Task: estimate the ωB97M-V//r²SCAN+rVV10 result for the reaction O-H* + AsH3 → O-AsH2* + H2 on amorphous SiO2 with 4.1 OH per nm² (1.45 nm² cell) (remark: r2SCAN+rVV10 missed its lab check on barriers; one patch of a glass that a learned potential made; the slab has a lower form).
Answer: activation barrier (from the adsorbed state) 2.77 eV and transition-state energy (relative to the separated reactants) 2.34 eV